## Pb2O3 (R-3), O vacancy
r²SCAN+rVV10 with HSE06 band edges results
remark: further charges may be stable
E(+2/0) - E_VBM: 0.90 eV
E_CBM - E(+2/0): 1.38 eV
E(0/-2) - E_VBM: 1.77 eV
E_CBM - E(0/-2): 0.50 eV

## CdCu2SiSe3S (Cm, #8), point defect N_Se, site 4b at 0.13 0.22 0.75
r²SCAN with HSE06 band edges results
remark: further charges may be stable
ZPL energy for electron capture by the 0 charge state: 1.24 eV
Franck–Condon shift for electron capture at charge 0: 0.12 eV
emission peak energy for radiative electron capture in charge state 0: 1.12 eV
FWHM at room temperature of the luminescence from electron capture by a centre of charge 0: 0.19 eV

## Ti2RbBr9 (P2/c, #13), point defect Tb_Rb, in equilibrium with the phases into which the crystal would decompose
r²SCAN+rVV10 with HSE06 band edges results
remark: further charges may be stable
defect formation energy ΔHD,q (q = +2, EF = EV): -1.58 eV
defect formation energy ΔHD,q (q = +1, EF = EV): -0.34 eV
defect formation energy ΔHD,q (q = 0, EF = EV): 1.91 eV

## Cd3Ag2P10 (R3m, #160), point defect V_P, site 9b at 0.18 0.82 0.24, in the growth that favours it most
r²SCAN with HSE06 band edges results
E_form (EF at midgap): 1.57 eV

## 3C-SiC (F-43m), B on C's site next to a vacancy of Si
hybrid DFT (HSE06) results
remark: B_C–v_Si(+1) can rearrange into a lower defect; B_C–v_Si(0) can rearrange into a lower defect
E(+1/0) - E_VBM: 0.11 eV
E_CBM - E(+1/0): 2.11 eV

## H3O5LiS (Pna21, #33), point defect N_O, site 4a at 0.01 0.3 0.47, in the growth that favours it most
r²SCAN with HSE06 band edges results
defect formation energy ΔHD,q (q = +1, EF = EV): 1.07 eV
defect formation energy ΔHD,q (q = 0, EF = EV): 2.90 eV
defect formation energy ΔHD,q (q = -1, EF = EV): 5.12 eV

## wurtzite-derived ZnSiN2
DFT (r2SCAN) results
E above hull: 0.0 meV atom⁻¹
cohesive energy: 4.90 eV atom⁻¹
calculated density: 4.91 g cm⁻³

## BaGeSiS4 (P21/m, #11), point defect N_S, site 4f at 0.29 0.5 0.59
r²SCAN+rVV10 with HSE06 band edges results
E(0/-1) - E_VBM: 1.16 eV
E_CBM - E(0/-1): 2.24 eV

## perovskite VMnO3, (120)-oriented surface, terminated by O (out of MnO2), with O, MnO (out of MnO2) and 2 V beneath
DFT (r2SCAN) results
outward relaxation of surface O atoms relative to the slab center: -0.15 Å

## Sn2Ba3O7 (I4/mmm, #139), (100)-oriented surface, Sn2Ba3O7-terminated, with Sn2Ba3O7 beneath
DFT (r2SCAN) results
E − E_VBM of occupied surface states: 0.54 eV
onset of empty surface states below the bulk CB edge: 0.45 eV
azimuthally averaged tensile surface stress: 1.7 N/m

## Ti2CaO4 (Cmcm, #63)
r²SCAN+U results
heat of formation: -3.3 eV atom⁻¹

## tetragonal TiPbO3 (P4mm, #99), point defect Cl_O, site 1b at 0.5 0.5 0.84
r²SCAN with HSE06 band edges results
remark: further charges may be stable
E(+1/0) - E_VBM: 2.60 eV
E_CBM - E(+1/0): 0.46 eV

## o-HfO2 (Pca21, #29), vanadium incorporated on the Hf sublattice
DD-RSH-CAM results
FWHM at room temperature of the luminescence from electron capture by a centre of charge 0: 0.81 eV

## ZnCdSe2 (P3m1, #156), point defect Se_Cd
r²SCAN+rVV10 with HSE06 band edges results
remark: further charges may be stable
FWHM at room temperature of the luminescence from electron capture by a centre of charge +1: 0.38 eV

## NaEu(C2O4)(SO3)·3H2O (P-1, #2), (110)-oriented surface, terminated by O (out of OH2), with H, OS, O, 2 H (out of OH2) and H beneath, from the bulk band edges
r²SCAN+rVV10 results
electron affinity χ: 6.0 eV

## Se2O5 (P21/c, #14), (10-1)-oriented surface, terminated by a half-occupied layer of O, with O, O, SeO, a half-occupied layer of O and Se beneath, from the bulk band edges
hybrid DFT (HSE06) results
electron affinity χ: 4.8 eV

## Pd4Fe3 (C2/m, #12), (100)-oriented surface, Fe-terminated, with Pd beneath
DFT (r2SCAN) results
local magnetic moment of the topmost Fe atoms: 3.35 μ_B
local magnetic moment of the topmost Pd atoms: 0.31 μ_B

## Ni2SiO4 spinel, (110)-oriented surface, terminated by a half-occupied layer of NiO2, with NiSiO2 beneath
r²SCAN+U results
surface energy: 2.2 J m⁻²

## Cs8PaO6 (R-3)
r²SCAN+rVV10 results
monolayer strain on release from the crystal: 0.3 %
basal spacing of the crystal: 11.73 Å
shortest interlayer contact: 6.24 Å

## Al4PdLa (Cmcm, #63), (001)-oriented surface, Al-terminated, with Al and LaPdAl beneath
DFT (r2SCAN) results
electron work function: 4.3 eV

## ZnGaInO4 (P2/m, #10), (V_In + Si_Ga) complex, an ordered alloy
hybrid DFT (HSE06) results
remark: Si_Ga–v_In(+1) can rearrange into a lower defect; the host may rearrange around Si_Ga–v_In(+1); Si_Ga–v_In can rearrange into a lower defect
E(+1/-1) - E_VBM: 1.15 eV
E_CBM - E(+1/-1): 1.83 eV

## Si2ON2 (Cmc21)
DFT (r2SCAN) results
heat of formation: -1.8 eV atom⁻¹
lab value: formation enthalpy -925 kJ/mol, or -1.917 eV/atom (sinoite, 298.15 K)

## VKCs2F6 (R-3m, #166), (01-12)-oriented surface, terminated by a half-occupied layer of Cs, with F beneath, from the bulk band edges
r²SCAN+U results
VBM depth below vacuum: 3.2 eV

## GeVTe3 (P-1, #2), (001)-oriented surface, terminated by 3 Te, with Ge beneath
r²SCAN+rVV10 results
outward relaxation of surface Te atoms relative to the slab center: 0.04 Å